First-principles data

We ran GGA-PBE on Ge2Sb2Te5 (Cm) ((001) plane strained biaxially by +1%) and found that its a is 13.81 Å, its lattice parameter b is 6.179 Å, its lattice parameter c is 9.699 Å, its D_calc is 5.791 g/cm^3, its mean nearest-neighbor separation is 2.850 Å and its min. Sb–1NN distance is 2.890 Å. Experimentally, unstrained Ge2Sb2Te5 (phase not stated) has a density of 6.15 g/cm³ (approximate). When MgO is calculated with GGA-PBEsol, the a is 4.216 Å, the D_calc is 3.571 g/cm^3, the mean nearest-neighbor separation is 2.108 Å and the closest interatomic contact involving magnesium is 2.108 Å. Experimentally, MgO (Fm-3m) has a = 4.2 Å (periclase, fully sintered) and a density of 3.6 g/cm³ (periclase, cubic). We ran GGA-PBEsol on SnSi6C3 (Cm) (at 3 GPa) and found that its a is 12.57 Å, its lattice parameter b is 2.831 Å, its lattice parameter c is 8.997 Å, its D_calc is 4.015 g/cm^3, its mean nearest-neighbor separation is 1.918 Å and its min. C–1NN distance is 1.648 Å. When LaScO3 (P3m1) is calculated with GGA-PBE, the a is 3.711 Å, the lattice parameter c is 5.945 Å, the D_calc is 5.431 g/cm^3, the mean nearest-neighbor separation is 2.197 Å and the closest interatomic contact involving scandium is 1.998 Å. When LaScO3 (perovskite, Pnma) is measured, the density is 5.786 g/cm³ (from unit-cell volume).